| formula | symmetry | case | method | result |
|---|---|---|---|---|
| Ca2Pt7GaSi3 | I-4m2 | La substituting for Ca, 1 in 4 | DFT-r2SCAN | density of states within about 0.4 eV of the Fermi level 0.322 states/eV per atom |
| PuNTe | P4/nmm, no. 129 | neutral N vacancy defect (VN), supercell size: 24 atoms | rVV10 | density of states within about 0.4 eV of the Fermi level 1.530 states/eV per atom; spin polarisation near the Fermi level 69.15 %; net spin moment of the cell 30.6 μB; largest spin moment on one atom 3.672 μB |
| Y2PdIn8 | P4/mmm, no. 123 | - | DFT-r2SCAN | density of states within about 0.4 eV of the Fermi level 0.342 states/eV per atom |
| Pt2GeSi | Pmc21 | - | HISS | density of states within about 0.4 eV of the Fermi level 0.190 states/eV per atom |
| MoPd3 | I4/mmm, no. 139 | neutral Mo-on-Pd antisite defect (MoPd) (site 2 of 2), supercell size: 36 atoms | DFT (LDA) | density of states within about 0.4 eV of the Fermi level 0.854 states/eV per atom |
| Cu3Au-type Pt3Sn | - | - | vdW-DF3-opt2 | density of states within about 0.4 eV of the Fermi level 0.341 states/eV per atom |
| Cu3In | P6_3/mmc, no. 194 | Sn substitutional on In (SnIn), 1 in every 6 substituted | DFT-PBEsol | density of states within about 0.4 eV of the Fermi level 0.314 states/eV per atom |
| Co2PtCu4Al3 | P3m1, no. 156 | - | DFT-r2SCAN | density of states within about 0.4 eV of the Fermi level 0.470 states/eV per atom; spin polarisation near the Fermi level -23.92 %; largest spin moment on one atom 1.827 μB |